RPBE on r²SCAN geometries run on platinum interstitial in amorphous Ti42Si8N50, starting positions at the largest voids, after relaxation, mean over sites (remark: the same calculation in r2SCAN missed its lab check; a learned potential made the glass; the glass settled further at some sites; single hops understate the barrier to diffusion) finished: lowest hopping barrier (single jump) = 1.75 eV, E_sol(TS) of the lowest-barrier hop, ref. bulk Pt = 1.44 eV
DFT (r2SCAN) run on amorphous GaZnO_x (Ga/Zn = 1/1), O atom (bonded to 1 Ga and 2 Zn at 1.80 to 1.96 Å), pristine, quenched model 4 (remark: such values missed their lab check; a learned potential made the glass) finished: nuclear quadrupole coupling constant C_Q of ¹⁷O = 5.46 MHz, quadrupole asymmetry parameter η = 0.08
hybrid DFT (HSE06) run on monoclinic ZrO2, chlorine-on-oxygen substitution next to a fluorine-on-oxygen substitution (Cl_{O}–F_{O}), charge -1, spin 1/2, on the O site with 3 Zr at a mean 2.09 Å and the O site with 3 Zr at a mean 2.09 Å, about C1 symmetry, nucleus: Zr with 7 O at 2.06 to 2.26 Å, 3.19 Å from the atom with the most spin (remark: not checked against measurements; this charge is never the stable one) finished: e²qQ/h (⁹¹Zr) = -11.6 MHz, η = 0.61
optB86b-vdW on r²SCAN geometries run on V2AlC in P63/mmc, No. 194, cadmium-on-vanadium substitution (Cd_{V}) (remark: not checked against measurements) finished: Cd impurity formation energy, referenced to bulk Cd and bulk V = 3.87 eV
r²SCAN on HSE06 geometries run on corundum (Al2O3), yttrium-on-aluminum substitution next to an aluminum vacancy defect (Y_{Al}–Vac_{Al}), charge 0, spin 1/2, about C1 symmetry, nucleus: O with 4 Al at 1.84 to 2.01 Å, 2.51 Å from the atom with the most spin (remark: a lower, rearranged state exists) finished: ¹⁷O CQ = 0.83 MHz, site spin magnetisation (Voronoi-cell integration) = 0.104 electrons
HSE06 ΔSCF run on As-terminated In0.5Ga0.5As(001) capped with Al2O3, Al atom (bonded to 5 O at 1.78 to 1.98 Å; bonded to the added O; 1.6 Å into the amorphous Al2O3 from the interface) at an As dangling bond (backed by one Al, one Ga and one In) with added OH (charge 0; 0.6 Å into the In0.5Ga0.5As from the interface) in a stack (remark: atoms' shifts narrowly missed their lab check; one small model of the interface; the alloy is an ordered stand-in; the frozen core made Al's shifts 12% off in test molecules) finished: Al 2p binding energy shift relative to the average inside the defect-free amorphous Al2O3 = 0.12 eV
DFT (r2SCAN) run on bcc Mo bicrystal with Ca at its Σ3 (110) twist boundary, optimal segregation site, A = 0.84 nm² per solute atom finished: solute-to-nearest-Mo distance for the Ca solute = 2.73 Å, Bader charge of solute Ca = 1.06 e, Voronoi cell volume of the Ca solute = 17.3 Å^3
optB88-vdW//rev-vdW-DF2 run on reaction Al(C2H5)3* → Al(C2H5)2* + C2H5* on Al/Co-terminated CoAl(110) precovered with 2.2 CH2CHCH2 per nm², A = 0.91 nm² (remark: the same calculation in rev-vdW-DF2 missed its lab check on clean surfaces' barriers; an adsorbed state may be short-lived; no saddle, as the path falls straight to the products) finished: Ea along the proposed path (from the adsorbed reactant) = 0.21 eV
DFT (r2SCAN) run on GaP, vanadium-on-gallium substitution, lowest-energy configuration for each charge state (remark: not checked against measurements) finished: relaxation volume of the defect with charge 0 = 1.9 Å^3, formation energy sensitivity to equibiaxial tensile strain in the (001) plane for the defect with charge 0, ∂E_form/∂ε = -12 meV/%, dE_f/dε (uniaxial stress ∥ [110], tensile ε > 0, q = 0) = -6 meV/%
HSE06 ΔSCF on r²SCAN+rVV10 geometries run on clean (10-10) surface of AlN, surface Al atom (bonded to 3 N, and to N of the adsorbate; level with the adsorbate-free surface's top heavy atom; one of 3 alike) beside the adsorbed product of the step Ti(NMe2)4 → Ti(NMe2)3* + NMe2*, adsorption density 1.08 nm⁻² (remark: its lab check passed, but had no case like this; the product may have lower forms) finished: aluminum 2p3/2 core-electron binding energy shift (ΔCEBE) from the same level in the substrate = 0.39 eV
rev-vdW-DF2//r²SCAN+rVV10 run on bare Al(111) surface, reaction NH3 → NH2* + H* (dissociative adsorption), surface supercell of 1.10 nm² (remark: not checked against measurements) finished: ΔE_ads before reaction (negative if bound) = -0.71 eV, E(product) − E(separated reactants) = -0.05 eV, ΔE_rxn from the separated reactants to the product, at the most favourable site found = -0.47 eV
r²SCAN+rVV10 run on a single Hf adatom on bare TiC(100) (remark: this method missed its lab check on metal adatoms) finished: Eb of the adatom relative to the free atom (negative = bound) = -4.806 eV
LAK on r²SCAN geometries run on amorphous InZnO_x (In/Zn = 2/1), In atom (with a share of the trapped electrons; neighbours O at 2.12, 2.12 and 2.18 Å; nearest metal In at 2.85 Å; 3.11 Å from the defect) at interstitial H (charge -1; as a hydroxyl; nearest metals Zn at 2.4 Å, In at 2.5 Å, Zn at 2.6 Å, In at 2.8 Å and In at 3.1 Å) (remark: such values missed their lab check, which had only other elements; a learned potential made the glass; metals trap two of the electrons, and in HSE06 such forms are almost never as stable as charge +1; includes a lasting rearrangement of the glass) finished: QCC C_Q for In-115 = 257 MHz, quadrupole asymmetry parameter η = 0.52
DFT (r2SCAN) run on tetragonal GeO2, interstitial vanadium diffusion, path: the lowest for long-range travel along one line, charge +2 (remark: the supercell may bias an open shell's anisotropy; not checked against measurements) finished: lowest eigenvalue of the saddle-point elastic dipole tensor relative to the orientation-averaged ground state (positive for lattice expansion) = -3.3 eV, middle principal value of the elastic dipole difference between the transition state and the orientational average of the ground state, positive for expansion = 2.3 eV, largest eigenvalue of ΔPij = Pij(saddle) − ⟨Pij(ground state)⟩ averaged over orientations (positive for lattice expansion) = 11.3 eV
optB88-vdW//rev-vdW-DF2 run on dissociative loss of Cl from Al(N(CH3)2)3Cl* to Al(N(CH3)2)3* + Cl* on Al-terminated ZrAl3(110) of D0₂₃ type (remark: the same calculation in rev-vdW-DF2 missed its lab check) finished: activation barrier relative to the adsorbed reactant = 0.73 eV
r²SCAN+rVV10 on r²SCAN geometries run on IrSi in Pnma, cleavage on the (100) plane, MnP-type structure, axes b < a < c, cut between atomic planes 0.76 Å apart, with Si outermost on both sides (remark: not checked against measurements) finished: Griffith work of fracture after relaxation in a 1×1 in-plane cell (both fracture surfaces together) = 6.15 J m-2, rigid W_sep (both faces together, unrelaxed) = 6.36 J m-2, rigid-block cohesive strength estimated at the separation of maximum traction in r2SCAN = 45.7 GPa